DFT results

- Na4BaP2 [R-3m]: GGA-PBEsol average electron effective mass 0.13 m0
- ZnSiN2 [R3m]: HLE16 average electron effective mass 0.29 m0
- AlRhF6 [R-3]: r²SCAN average electron effective mass 4.65 m0
- BiNbO4 [Pbcn]: r²SCAN average electron effective mass 1.28 m0
- Li2CuGaF6 [C2/m]: r²SCAN average electron effective mass 0.83 m0
- RbNaCdO2 [C2/m]: r2SCAN+D3(BJ) average electron effective mass 0.32 m0
- ZrTeSe2S2 [P-1]: r2SCAN+D3(BJ) average electron effective mass 0.19 m0
- Be4Si3CN8 [C2]: r²SCAN average electron effective mass 0.60 m0